Computed values

* amorphous InGaZnO4 (cooled at 3 K/ps), O atom (bonded to 1 Ga and 3 Zn at 1.88 to 2.13 Å), defect-free, quenched sample 8: HSE06 on r²SCAN geometries (remark: such values missed their lab check; a learned potential made the glass) quadrupole coupling C_Q of ¹⁷O 2.56 MHz
* a-InGaZnO (In:Ga:Zn = 1:1:4), O atom (bonded to 2 In and 2 Zn; 3.69 Å from the defect) at interstitial H (charge -1; as a hydroxyl; nearest metals Zn at 2.2 Å, Zn at 2.3 Å, In at 2.5 Å, Zn at 2.7 Å and Zn at 2.9 Å): HSE06 on r²SCAN geometries (remark: such values missed their lab check; a learned potential made the glass; metals trap two of the electrons, and in HSE06 such forms are almost never as stable as charge +1; includes a lasting rearrangement of the glass) quadrupole coupling C_Q of ¹⁷O 3.30 MHz